{"compound": "F/a-Al2O3 at 7.2 F atoms nm⁻²", "system": "surface Al atom (bonded to F and 2 O, and to C of the adsorbate; 1.1 Å below the adsorbate-free surface's top heavy atom) beside reacted CF2 (split into CF (on Al and O) and F (on Al)), coverage 0.90 per nm²", "method": "r2SCAN on r2SCAN+rVV10 geometries", "remark": "one small patch, and a learned potential made the glass; the surface is metastable, as it has a lower form; other products may be lower", "initial-state Bader charge of Al (no core hole) [e]": 2.47, "Bader charge on Al in the core-hole state, including the charge of the hole [e]": 2.89}
{"compound": "rhombohedral AlLaO3", "space_group": "No. 167", "system": "strontium atom occupying a lanthanum lattice site (Sr_La), charge -1, atom: Al with 6 O at 1.89 to 1.92 Å, 3.3 Å from the defect", "method": "DFT (r2SCAN)", "ground-state partial charge on aluminum from Bader analysis [e]": 2.52, "Δq_Bader(Al) relative to the pristine bulk [e]": 0.00}
{"compound": "NTa", "space_group": "No. 189", "system": "aluminum atom occupying a tantalum lattice site (Al_Ta), the lowest of the inequivalent sites", "method": "DFT (r2SCAN)", "Bader charge on Al [e]": 2.34, "magnetic moment on the Al atom [μ_B]": 0, "trace of the relaxation volume tensor [Å³]": -2.3, "d_min(Al-N) [Å]": 1.93}